Simulation summary

DD-r2SCAN gives substitutional carbon on the oxygen site in monoclinic hafnium(IV) oxide (on the O site with 3 Hf neighbours at a mean 2.08 Å, net spin 1 μB at charge +5 and 0 μB at charge +4) (remark: it has rearranged away from the named sites; one charge is never the lowest (negative U)) a total mass-weighted distortion ΔQ (+5/+4) of 12.15 amu^½ Å and a maximum atomic displacement between charge states +5 and +4 of 2.40 Å.